{"formula": "MgZnO2 (Pmc21) with Ce on 3.12% of the Zn sites (6.6×10²⁰ cm⁻³)", "case": "ordered alloy, periodic array of neutral dopants, at the undoped r2SCAN lattice, no spin-orbit coupling", "xc": "TASK on r2SCAN geometries", "remark": "not checked against measurements", "Ce d-band center (majority spin, in the conduction band) relative to the valence band maximum [eV]": 6.85, "bottom edge of the Ce d level (majority spin) in the CB relative to the VBM [eV]": 6.77, "upper band edge of the majority-channel Ce d states in the conduction band relative to the VBM [eV]": 6.97, "electron filling of the spin-majority Ce d-derived level in the conduction band [%]": 0.0, "Ce weight of the majority-spin Ce d level in the conduction band [%]": 47}